Calculated properties

Task: estimate the r2SCAN+SOC result for Ir2PdY4 (R-3m) (remark: doubtful: it includes the strain energy of another functional's geometry).
Answer: formation energy from the elements -0.88 eV per atom